Computed values

With detailed balance with unit sticking on optB88-vdW//rev-vdW-DF2, we obtain for Al(CH3)Cl2(ads) on Al-terminated CuAl2(001), θ phase (remark: the same calculation in rev-vdW-DF2 missed its lab check on binding energies) a lg(k_des/s⁻¹) at T = 200 °C of -0.7, a lg(k_des/s⁻¹) at T = 300 °C of 2.4 and a lg(k_des/s⁻¹) at T = 400 °C of 4.5.